Simulation summary

DFT (r2SCAN) gives the H–W complex (H_i–W_Hf) in ordered Hf0.5Zr0.5O2 (Pc, #7) (polar orthorhombic phase, Hf and Zr in alternate (001) planes, charge 0, C1 symmetry, local vibrational mode: the 2nd highest of 3) a harmonic wavenumber of 1279 cm-1 and a harmonic wavenumber (D in place of the defect's H) of 934 cm-1. r2SCAN+rVV10 gives the band of the Ga-O stretch of O bonded to Ga and Si (mixed with the Si-O stretch of O bonded to Ga and Si; one mode per cell) at the reacting site after the step O-H* + SiMe3(NMe2) → O-SiMe3* + HNMe2 on GaAs(110), with one OH on each top Ga and one H on each top As (1.4 nm² cell) (remark: the product may have lower forms) a harmonic wavenumber of 499 cm-1 and a harmonic wavenumber with D in place of H of 471 cm-1. r2SCAN+rVV10 predicts that the band of the Si-O stretch of OH bonded to Si (3 modes per cell) at the reacting site after the step O-H* + Hf(NMe2)4 → O-Hf(NMe2)3* + HNMe2 on β-Si3N4(0001) with 6.0 OH and 6.0 NH per nm² (1.5 nm² cell) (remark: such values missed their lab check in r2SCAN+rVV10; the product may have lower forms) has a harmonic wavenumber (intensity-weighted mean) of 911 cm-1 and a harmonic wavenumber with D in place of H of 909 cm-1. DFT-PBEsol gives the band of the bend of OH bonded to Ta (the 3rd highest in wavenumber of 3 such; one mode per cell) on amorphous Ta2O5 slab bearing 4.7 OH per square nanometer of surface (1.3 nm² supercell) (remark: such values missed their lab check in r2SCAN+rVV10; one small patch, and a learned potential made the glass; less sure, as it couples to atoms that were held) a harmonic wavenumber of 501 cm-1.